| compound | system | functional | remark | share of the named motion in the band [%] |
|---|---|---|---|---|
| β-Si<sub>3</sub>N<sub>4</sub>(0001) with 6.0 NH<sub>2</sub>/nm² and 6.0 NH/nm² | band of the umbrella of CH3 bonded to C (mixed with the wag of CH2 bonded to C and N; 4 modes per cell) at the reacting site after the step N-H* + Hf(NEtMe)4 → N-Hf(NEtMe)3* + HNEtMe, cell area 1.5 nm² | r2SCAN+rVV10 | the product may have lower forms | 56 |
| OH-terminated α-cristobalite SiO<sub>2</sub>(101) with 4.9 single Si-OH groups per nm² | band of the umbrella of SiH3 bonded to O (mixed with the O-Si stretch of SiH3 bonded to O; the lower in wavenumber of 2 such; one mode per cell) at the reacting site after the step Hf-O-H* + SiH3(NiPr2) → Hf-O-SiH3* + HNiPr2 (earlier: HfCl4 binds at O-H and loses Cl as HCl, then H2O replaces the grafted group's Cl with OH, releasing HCl (three times)), cell area 1.6 nm² | r2SCAN+rVV10 | the product may have lower forms | 62 |
| otherwise H-covered Si(110) | band of the bend of SiH bonded to three Si (mixed with the bend of SiH bonded to Ge and two Si; one mode per cell) at the reacting site before the step SiH2Cl2(g) → SiHCl2* + H* (at two bonded surface atoms (bare Ge and bare Ge)), 1.3 nm² cell | r2SCAN+rVV10 | - | 75 |
| (-111) facet of monoclinic HfO<sub>2</sub> hydroxylated to 2.3 terminal and 2.3 bridging OH sites per nm² | band of the skeletal bend at C bonded to C and three F (mixed with the skeletal bend at C bonded to C and two O; the highest in wavenumber of 4 such; one mode per cell) at the reacting site after the step OH* + CF3COOH → O2CCF3* + H2O, cell area 1.3 nm² | r2SCAN+rVV10 | the product may have lower forms | 47 |
| Ge(100)-(2×1):H with one H bonded to each Ge of every dimer | band of the antisymmetric deformation of CH3 bonded to N (mixed with the antisymmetric deformation of CH3 bonded to C; scissor of CH2 bonded to C and N; the higher in wavenumber of 2 such; 4 modes per cell) at the reacting site after the step Ge-H* + Hf(NEtMe)4 → Ge-Hf(NEtMe)3* + HNEtMe, cell area 1.3 nm² | r2SCAN+rVV10 | the product may have lower forms | 58 |
| hydroxylated α-Al2O3(0001), with 15.3 bridging OH per nm² | band of the antisymmetric deformation of CH3 bonded to N (mixed with the antisymmetric deformation of CH3 bonded to Si; 4 modes per cell) at the reacting site after the step O-H* + SiMe2(NMe2)2 → O-SiMe2(NMe2)* + HNMe2, 1.4 nm² cell | r2SCAN+rVV10 | the product may have lower forms | 71 |
| (10-10) surface of AlN with one NH<sub>2</sub> group bonded to each outermost aluminum and one hydrogen atom to each outermost nitrogen | band of the twist of CH2 bonded to C and N (3 modes per cell) at the reacting site after the step N-H* + Hf(NEtMe)4 → N-Hf(NEtMe)3* + HNEtMe, cell area 0.9 nm² | r2SCAN+rVV10 | noisy force constants; the product may have lower forms | 66 |
| bare Ru(0001) | band of the bend of CH bonded to two C and Ru (mixed with the bend of NH bonded to C and Ru; the 3rd highest in wavenumber of 7 such; one mode per cell) at the reacting site after the step aniline → NHPh* + H* (aniline dissociates at a bond to H), 1.0 nm² cell | r2SCAN+rVV10 | the product may have lower forms | 77 |